DFT (PBE) predicts that LiFeS2O8 in C2/m, No. 12 has a magnetization M of 0.42 μB/atom.
B3LYP gives B2 NaI a calculated energy band gap of 3.65 eV. Experiment gives NaI (phase not stated) a band gap of 5.9 eV (single crystal, direct).
HSE06@PBE gives Ga2AlPAs2 in Imm2, No. 44 (biaxial ε∥ = -1%, (001) plane) a calculated energy band gap of 1.89 eV.
rev-vdW-DF2 predicts that ordered ZrSe0.5Te1.5 in P3m1, No. 156 (biaxial ε∥ = +0.5%, (0001) plane) has an E(ε) − E(0) of 0.495 meV per atom and a direction-averaged in-plane stress σip (positive for tension) of 0.549 GPa.
AM05 predicts that TiWAl2Co2 in P-4m2, No. 115 (remark: doubtful: it includes the strain energy of another functional's geometry) has a formation energy from the elements of -0.25 eV/atom.
DFT-LDA predicts that ZnPt2In3 in R3m, No. 160 has a DOS near EF (about ±0.2 eV) of 0.434 states/eV per atom.
PET-OMat-S (machine-learned potential) gives PbRu2SnO6 in P4/mmm, No. 123 a C44 of 47.84 GPa.
TPSS gives Pd6SiGe2 in P-6, No. 174 (remark: doubtful: it includes the strain energy of another functional's geometry) a formation energy from the elements of -0.61 eV/atom.
GFN1-xTB (tight binding) predicts that AlB3P4 in Imm2, No. 44 has a volume of 19.2 Å³/atom.
r2SCAN meta-GGA predicts that Cd2TiSnO6 in R3 (+1.6% biaxial strain in the (0001) plane, other dimensions held) has a direction-averaged in-plane stress σip (positive for tension) of 6.536 GPa.
r2SCAN meta-GGA predicts that VNbO4 in I-4m2, No. 119 (ferromagnetic) has a volume of 12.4 Å³/atom.
DFT (PBEsol) predicts that HfZrGe2O8 in Amm2, No. 38 has an electron effective mass m* of 0.25 m₀.